Calculated properties

With r2SCAN+rVV10, we obtain for C20H18S2 (Cmc21) a 2p orbital population per C atom (occupied states) of 3.1, a 1s orbital population per H atom (occupied states) of 0.7, a hydrogen 1s band centre (filled states only, valence band top at zero) of -5.99 eV, a 3p orbital population per S atom (occupied states) of 4.1 and a sulfur 3p band centre (filled states only, valence band top at zero) of -2.96 eV.
Calculations on MgCu5Au7 (Imm2) with DFT (r2SCAN) yield a 3d orbital population per Cu atom (occupied states) of 9.8, an occupied Cu 3d band center relative to the Fermi level of -2.66 eV, a 5d orbital population per Au atom (occupied states) of 9.8 and an occupied Au 5d band center relative to the Fermi level of -4.61 eV.
Calculations on LiB15 (Imma) with DFT (r2SCAN) yield a 2p orbital population per B atom (occupied states) of 2.4 and an occupied B 2p band center relative to the Fermi level of -4.93 eV.
With DFT (r2SCAN), we obtain for PdRh3Te6 (R3) a 4d orbital population per Pd atom (occupied states) of 9.2, an occupied Pd 4d band center relative to the Fermi level of -3.73 eV, a 4d orbital population per Rh atom (occupied states) of 8.4, an occupied Rh 4d band center relative to the Fermi level of -2.86 eV, a 5s orbital population per Te atom (occupied states) of 1.8 and an occupied Te 5s band center relative to the Fermi level of -11.93 eV.
Calculations on Hf3Fe2In (P4/mmm) with DFT (r2SCAN) yield a 5d orbital population per Hf atom (occupied states) of 3.1, an occupied Hf 5d band center relative to the Fermi level of -2.26 eV, a 3d orbital population per Fe atom (occupied states) of 6.9, an occupied Fe 3d band center relative to the Fermi level of -1.77 eV, a 5s orbital population per In atom (occupied states) of 1.1 and an occupied In 5s band center relative to the Fermi level of -6.44 eV.
Calculations on CsPtNpO6 (Imma) with DFT (r2SCAN) yield a 5p orbital population per Cs atom (occupied states) of 5.9, an occupied Cs 5p band center relative to the Fermi level of -6.95 eV, a 5d orbital population per Pt atom (occupied states) of 7.3, an occupied Pt 5d band center relative to the Fermi level of -4.31 eV, a 6d orbital population per Np atom (occupied states) of 1.7 and an occupied Np 6d band center relative to the Fermi level of -3.97 eV.
Calculations on Cs3PtO4 (I4/mmm) with DFT (r2SCAN) yield a 5p orbital population per Cs atom (occupied states) of 5.9, a cesium 5p band centre (filled states only, valence band top at zero) of -7.85 eV, a 5d orbital population per Pt atom (occupied states) of 7.4, a platinum 5d band centre (filled states only, valence band top at zero) of -4.40 eV, a 2p orbital population per O atom (occupied states) of 5.0 and an oxygen 2p band centre (filled states only, valence band top at zero) of -2.29 eV.
Calculations on K2CeSe3 (C2/m) with r2SCAN+rVV10 yield a 3p orbital population per K atom (occupied states) of 6.0, a potassium 3p band centre (filled states only, valence band top at zero) of -12.61 eV, a 5d orbital population per Ce atom (occupied states) of 2.1, a 4f orbital population per Ce atom (occupied states) of 1.0, a cerium 4f band centre (filled states only, valence band top at zero) of -0.32 eV and a 4p orbital population per Se atom (occupied states) of 4.8.